1. surface reaction RhH(CO)4_ads → Rh(CO)4_ads + H_ads on Rh(111) with 6.0 × 10¹⁴ cm⁻² of preadsorbed CO, supercell area of 1.01 nm²: optB88-vdW//rev-vdW-DF2 (remark: the same calculation in rev-vdW-DF2 missed its lab check on clean surfaces' barriers; a ligand is bound by another atom than usual; the layer rearranges into a higher form than its reference, and a lower one may exist) reverse activation barrier from the separately adsorbed products 0.97 eV
2. reaction Si2H6* → 2 SiH3* on Co/Si-terminated CoSi(100) precovered with 1.9 (Cp) per nm², supercell area of 1.56 nm²: RPBE//rev-vdW-DF2 reverse activation barrier from the separately adsorbed products 0.94 eV, energy of the transition state relative to the gas-phase reactant -0.53 eV
3. reaction SiCl4* → SiCl3* + Cl* on Si-terminated Mo3Si(110) precovered with 4.4 Cl per nm², supercell area of 1.35 nm²: RPBE//rev-vdW-DF2 (remark: DFT didn't follow the whole path) reverse activation barrier from the separately adsorbed products 1.40 eV
4. elementary step SiH4* → SiH3* + H* on F-covered Ru(0001) with 11.8 preadsorbed F atoms per nm², supercell area of 1.02 nm²: rev-vdW-DF2 (remark: this method missed its lab check on clean surfaces' barriers; an adsorbed state may be short-lived; the barrier may be too high, as the path starts above the reactants' lowest state; the layer rearranges into a higher form than its reference, and a lower one may exist; a lower path, on which other bonds change too, may exist; the barrier may be too low, as DFT didn't follow the whole path) reverse activation barrier from the separately adsorbed products 1.02 eV